Calculations on Y2FeCoSi2 (P-4m2) with DFT-r2SCAN yield an interband ε2 (0.5 eV) of 32, an interband ε2 (0.75 eV) of 37, an interband ε2 (1 eV) of 31, an interband ε2 (1.25 eV) of 22, an interband ε2 (1.5 eV) of 19 and an interband ε2 (2 eV) of 11.
Calculations on ZnIrTaO6 (P42nm) with DFT-HSE06 yield a computed band gap of 1.51 eV.